Zr<sub>4</sub>Al<sub>2</sub>SbP [Pm] by GGA-PBEsol → average bond length from Sb to its 9 closest atoms 2.890 Å, average bond length from P to its 9 closest atoms 2.719 Å